Simulation summary

At the r²SCAN level, MgNiAl4 [Pmma] shows a N(EF) of 0.28 per eV per atom. At the r²SCAN level, LaMg2Ag2 [I4/mmm] shows a N(EF) of 0.73 per eV per atom. According to r²SCAN, Hf4IrPd3 [Pm] has a N(EF) of 0.69 per eV per atom. According to r2SCAN+rVV10, Ag2TaF8 [C2/m] has a N(EF) of 0.11 per eV per atom. At the r²SCAN level, Sc5TiIn2 [Amm2] shows a N(EF) of 0.44 per eV per atom. At the r²SCAN level, Sc2Fe3Ir [P63/mmc] shows a N(EF) of 0.55 per eV per atom. At the r2SCAN+rVV10 level, Sr2PtAl [R3m] shows a N(EF) of 0.79 per eV per atom. At the r²SCAN level, Y2MnNi3P4 [P-4m2] shows a N(EF) of 0.32 per eV per atom.